CaSnPbCl<sub>6</sub> (No. 149), +2.4% (0001) biaxial strain, out-of-plane dimension fixed / revTPSS / hole conductivity effective mass (directional harmonic mean) 0.953 mₑ
Ba3CaCl8 (Pm-3m) / DFT (PBE) / hole conductivity effective mass (directional harmonic mean) 1.201 mₑ / isotropic shear modulus μ (Hill approximation) 9.63 GPa / E<sub>Hill</sub> 26.19 GPa / stiffness matrix element C11 57.88 GPa / stiffness matrix element C12 18.05 GPa
Mg<sub>5</sub>CdO<sub>6</sub> (No. 10), with the lattice vectors of Mg<sub>5</sub>ZnO<sub>6</sub> / RPBE / hole conductivity effective mass (directional harmonic mean) 1.157 mₑ
monoclinic LaTaO4 (P21/c), -0.5% uniaxial strain along [010] / DFT-LDA / hole conductivity effective mass (directional harmonic mean) 1.754 mₑ / E<sub>strain</sub> 0.196 meV atom⁻¹ / stress along the uniaxial loading direction (positive for tension) -1.040 GPa
Pb2MgF6 (P-3m1) / DFT (PBE) / hole conductivity effective mass (directional harmonic mean) 5.095 mₑ
cubic K2SnCl6 (Fm-3m) / WC (remark: doubtful) / hole conductivity effective mass (directional harmonic mean) 1.433 mₑ
monoclinic WO3 (P21/c) / DFT (PBE) (remark: doubtful) / hole conductivity effective mass (directional harmonic mean) 1.712 mₑ
Na<sub>2</sub>HgI<sub>4</sub> (No. 82) / DFT (PBEsol) / hole conductivity effective mass (directional harmonic mean) 0.828 mₑ
Rb2NaAgTi2O6 (C2), +2.25% shear strain between [001] and [010] / DFT (PBEsol) (remark: doubtful) / hole conductivity effective mass (directional harmonic mean) 3.900 mₑ
Mg4SSeTe2 (R3m) / DFT (PBEsol) / hole conductivity effective mass (directional harmonic mean) 0.475 mₑ
Cs2LiInCl6 (R-3m), -1.6% biaxial strain in the (0001) plane / r2SCAN meta-GGA / hole conductivity effective mass (directional harmonic mean) 1.619 mₑ / E<sub>strain</sub> 2.506 meV atom⁻¹ / average in-plane normal stress (+ tensile, − compressive) -0.783 GPa
Na<sub>2</sub>O<sub>6</sub>IBr (No. 8) / DFT (PBEsol) (remark: doubtful) / hole conductivity effective mass (directional harmonic mean) 4.114 mₑ